With r2SCAN, we obtain for LaIrAl (space group Pnma) an intraband plasma frequency of 3.55 eV, a vF,rms of 4.04 ×10⁵ m/s, a ρλ of 17.2 ×10⁻¹⁶ Ω m², a min. plasma freq. of 2.51 eV, a maximum plasma frequency of 4.30 eV and a figure of merit ρλ along the optimal transport axis of 11.8 ×10⁻¹⁶ Ω m².
Calculations on Zr4FePt (space group #124) with r2SCAN yield an intraband plasma frequency of 2.44 eV, a vF,rms of 1.87 ×10⁵ m/s, a ρλ of 17.8 ×10⁻¹⁶ Ω m², a min. plasma freq. of 2.38 eV, a maximum plasma frequency of 2.46 eV and a figure of merit ρλ along the optimal transport axis of 17.2 ×10⁻¹⁶ Ω m².
With r2SCAN, we obtain for Y2Zn3Si (space group #26) an intraband plasma frequency of 2.21 eV, a vF,rms of 3.70 ×10⁵ m/s, a ρλ of 42.8 ×10⁻¹⁶ Ω m², a min. plasma freq. of 1.29 eV, a maximum plasma frequency of 2.60 eV and a figure of merit ρλ along the optimal transport axis of 32.4 ×10⁻¹⁶ Ω m².
With r2SCAN, we obtain for SrPdPtGa5 (space group #44) an intraband plasma frequency of 5.01 eV, a vF,rms of 8.51 ×10⁵ m/s, a ρλ of 17.7 ×10⁻¹⁶ Ω m², a min. plasma freq. of 4.26 eV, a maximum plasma frequency of 5.61 eV and a figure of merit ρλ along the optimal transport axis of 14.5 ×10⁻¹⁶ Ω m².
With r2SCAN, we obtain for DyCuSb2 (space group #129) an intraband plasma frequency of 5.10 eV, a vF,rms of 8.78 ×10⁵ m/s, a ρλ of 19.4 ×10⁻¹⁶ Ω m², a min. plasma freq. of 2.29 eV, a maximum plasma frequency of 6.04 eV and a figure of merit ρλ along the optimal transport axis of 14.5 ×10⁻¹⁶ Ω m².
With r2SCAN, we obtain for Sr2Pd4Bi3As (space group #115) an intraband plasma frequency of 3.82 eV, a vF,rms of 5.30 ×10⁵ m/s, a ρλ of 20.4 ×10⁻¹⁶ Ω m², a min. plasma freq. of 1.74 eV, a maximum plasma frequency of 4.51 eV and a figure of merit ρλ along the optimal transport axis of 14.9 ×10⁻¹⁶ Ω m².
Calculations on Ti2NbMo (space group #216) with r2SCAN yield an intraband plasma frequency of 6.15 eV, a vF,rms of 4.92 ×10⁵ m/s, a ρλ of 6.79 ×10⁻¹⁶ Ω m² and a transport spin polarization Pt of 31 %.
With r2SCAN, we obtain for Sc2HfB6 (space group P6/mmm) an intraband plasma frequency of 5.05 eV, a vF,rms of 6.38 ×10⁵ m/s, a ρλ of 12.7 ×10⁻¹⁶ Ω m², a min. plasma freq. of 4.35 eV, a maximum plasma frequency of 5.36 eV and a figure of merit ρλ along the optimal transport axis of 11.1 ×10⁻¹⁶ Ω m².